Simulation summary

Formula, Space group, Case, Theory, Remark, Result
(100)-oriented HgZrS₂ surface, No. 15, 9.3 Å thick film, BLYP, doubtful: it includes the strain energy of another functional's geometry, surface energy 0.3 J/m2
SnGe₁₁, No. 6, "neutral vacant germanium site (site 2 of 11), 24-atom host supercell, Sn-rich regime", DFT-r2SCAN, doubtful: a label or description may not fit the structure that was computed, formation energy 1.8 eV
In₆CuSb₂, No. 189, -, DFT-r2SCAN, -, density of states within about 0.2 eV of the Fermi level 0.448 states/eV per atom
Ag₂CaBaSeTeF₂, No. 44, -, GAM, doubtful: it includes the strain energy of another functional's geometry, energy of mixing from Ba2Ag2SeTeF2 and Ca2Ag2SeTeF2 in the P4mm structure 11.64 meV/atom
ordered Ga₀.₇₅Al₀.₂₅P₀.₇₅As₀.₂₅, No. 25, "tellurium at the phosphorus position (site 3 of 6), 1 out of 12", DFT-HSE06, -, computed widest gap near the Fermi level 1.256 eV; computed gap between filled and empty levels 0.000 eV
Pt₈LaBaB₂, No. 191, "neutral vacant platinum site (6-fold site), 36-atom supercell, elemental reference states", r2SCAN+SOC, doubtful: it includes the strain energy of another functional's geometry, formation energy 0.5 eV
AlB2-type chromium diboride, -, "tin at the chromium position, 1 out of 8", DFT-PBEsol, -, density of states within about 0.4 eV of the Fermi level 0.592 states/eV per atom; spin polarisation near the Fermi level 35.87 %; net spin moment of the cell 9.758 μB; largest spin moment on one atom 1.475 μB
In₂HgAgPd₄Sc₈, No. 10, -, DFT-HSE06, -, density of states within about 0.4 eV of the Fermi level 0.497 states/eV per atom
ordered Hf₀.₂₅Zr₀.₂₅Ti₀.₅SSe, No. 12, -, r2SCAN+D3(BJ), -, formation energy -1.5 eV/atom
Ti3Pt, Pm-3n, "Ir substituting for Pt, 1 in 8", rVV10, doubtful: it includes the strain energy of another functional's geometry, substitution energy 0.2 eV
OsSr₂H₆, No. 225, "neutral vacant strontium site, 72-atom supercell, elemental reference states", PET-OMat-S (machine-learned potential), -, formation energy 2.8 eV
ordered W₀.₇₅Mo₀.₂₅Ge₀.₅Si₁.₅, No. 6, "neutral vacant silicon site (next to 2 Ge, 3 Si and 5 W), 24-atom supercell", DFT-r2SCAN, -, density of states within about 0.4 eV of the Fermi level 0.347 states/eV per atom
(100)-oriented ordered InP₀.₂₅As₀.₅Sb₀.₂₅ surface, No. 121, 15.4 Å thick film, r2SCAN+D3(BJ), -, surface energy 1.1 J/m2
(101̄0)-oriented Al₃Ga₂RuSc₃ surface, No. 189, 11.4 Å thick film, DFT-r2SCAN, -, density of states within about 0.2 eV of the Fermi level 0.655 states/eV per atom
lithium zinc phosphate, No. 82, "tin at the phosphorus position, 1 out of 5", DFT (LDA), -, net spin moment of the cell 1 μB; largest spin moment on one atom 0.189 μB
(110)-oriented PbRa₂TeO₆ surface, No. 225, 12.3 Å thick film, HISS, doubtful: it includes the strain energy of another functional's geometry, surface energy 0.6 J/m2
(001)-oriented Pt₈Ta surface, No. 139, 5.9 Å thick film, r2SCAN+SOC, doubtful: it includes the strain energy of another functional's geometry, surface energy 2.4 J/m2
(112̄0)-oriented ZnRhSr₂ surface, No. 160, 6.5 Å thick film, BLYP, doubtful, density of states within about 0.2 eV of the Fermi level 0.648 states/eV per atom
BaGe2As2, P42mc, "Te substituting for As, 1 in 16", DFT-PBEsol, -, computed gap between filled and empty levels 0.000 eV
(110)-oriented Cu₄Pt₅Co surface, No. 123, 7.7 Å thick film, DFT-PBEsol, -, mean distance to the nearest neighbour 2.570 Å; distance between the film's outermost nuclei 5.726 Å; shortest distance between two atoms 2.510 Å
MgSiO3 post-perovskite, Cmcm, "Pd substituting for Mg, 1 in 12", DFT-PBEsol, -, net spin moment of the cell 2 μB; largest spin moment on one atom 1.184 μB
Al₄PtIr₃, No. 123, "neutral aluminum antisite on the platinum site, 32-atom supercell, elemental reference states", DFT-r2SCAN, -, formation energy 2.2 eV
(110)-oriented CuYP surface, No. 109, 5.5 Å thick film, DFT (LDA), doubtful: it includes the strain energy of another functional's geometry, surface energy 1.6 J/m2
VTi₅C₂N₄, No. 8, "tungsten at the titanium position (site 4 of 5), 1 out of 15", AM05, doubtful: it includes the strain energy of another functional's geometry, substitution energy 3.4 eV